Computed values

compound, space group, theory, (ρλ)_max (worst transport axis) [×10⁻¹⁶ Ω m²]
LaRuIr2Al4, R-3m, r²SCAN, 43.2